Computed values

When orthorhombic NaReO2F2 (Cmcm) is calculated with DFT-r2SCAN, the average local spin moment of rhenium inside atom-centered spheres is 0.31 μ_B. We ran DFT-HSE06 on olivine-type NaSmGeO4 (remark: 4f levels left out) and found that its calculated band gap is 5.38 eV. We ran r2SCAN+rVV10 on monoclinic Rb3NaTl2Cl6 (C2/m) and found that its formation energy per atom is -1.87 eV per atom. We ran DFT-r2SCAN on tetragonal Ta6CrRu (I4/mmm) and found that its plasma energy ħω_p is 5.68 eV, its RMS Fermi velocity is 5.94 ×10⁵ m/s, its figure of merit ρ0λ is 9.63 ×10⁻¹⁶ Ω m², its minimum plasma energy ħω_p is 4.23 eV, its largest principal value of ωp is 6.28 eV and its figure of merit ρλ along the optimal transport axis is 7.98 ×10⁻¹⁶ Ω m². When monoclinic tribarium tungstate (P21/c) is calculated with DFT-r2SCAN, the C11 is 145 GPa, the C12 is 105 GPa, the C13 is 75.5 GPa, the C22 is 141 GPa, the C23 is 62.6 GPa and the C33 is 168 GPa. We ran DFT-r2SCAN on orthorhombic LaAg2Al10 (Fmmm) and found that its avg. Bader vol. (La) is 22.9 Å^3, its avg. Bader vol. (Ag) is 22.1 Å^3 and its avg. Bader vol. (Al) is 16.6 Å^3. We ran DFT-r2SCAN on Pt2Cu5B (Pbam) and found that its absorption cross section per unit volume of a small sphere in water from 400 to 700 nm is 21 μm²/μm³ and its absorption cross section per unit volume of a small sphere in water from 700 to 1350 nm is 4.7 μm²/μm³. We ran DFT-r2SCAN on trigonal K3Mg2CdF9 (P-3m1) and found that its electron effective mass for density of states calculations is 0.63 m0, its Nc at 300 K is 1.2e+19 cm⁻³, its spacing of the two lowest CBs is 3.12 eV, its effective hole mass is 7.8 m0, its valence band DOS mass is 16 m0 and its effective density of states for holes at T = 300 K is 1.7e+21 cm⁻³. When ErRh2Ge2 (I4/mmm) is calculated with DFT-r2SCAN, the volume is 17.1 Å3/atom. We ran DFT-r2SCAN on SrAgZn (C2/m) and found that its absorption cross section per unit volume of a small sphere in water from 400 to 700 nm is 26 μm²/μm³ and its absorption cross section per unit volume of a small sphere in water from 700 to 1350 nm is 5.7 μm²/μm³. We ran r2SCAN+rVV10 shifted to the HSE06 gap on triclinic C13H13BrN2O3 (P-1) and found that its RI at 589 nm (vibration direction 27° from b) is 1.68, its refractive index at 589 nm for light polarized at 31° to a is 1.74 and its refractive index at 589 nm at 41° to the c axis is 1.90. We ran DFT-r2SCAN on orthorhombic Ti4CuC2 (Cmcm) and found that its C44 is 86.0 GPa, its C55 is 112 GPa and its C66 is 144 GPa. When monoclinic BaSiP2 (C2/c) is calculated with r2SCAN+rVV10, the K/G is 1.77, the longitudinal speed of sound is 5.24 km/s, the transverse speed of sound is 2.98 km/s, the average acoustic velocity is 3.31 km/s, the Debye temperature θD is 339 K and the theoretical minimum κL is 0.74 W m-1 K-1. When orthorhombic EuNiIn2 (Cmcm) is calculated with DFT-r2SCAN, the g(EF) is 0.72 per eV per atom. When monoclinic Ca2AgGa2 (C2/m) is calculated with DFT-r2SCAN, the C46 is 4.3 GPa. When orthorhombic NaBaZrF7 (Pnma) is calculated with DFT-r2SCAN, the modulus of elasticity in shear is 26.3 GPa, the modulus of elasticity in tension is 67.6 GPa, the Poisson's ratio σ is 0.29, the density is 4.57 g cm⁻³, the B is 52.2 GPa and the universal anisotropy index A^U is 0.32.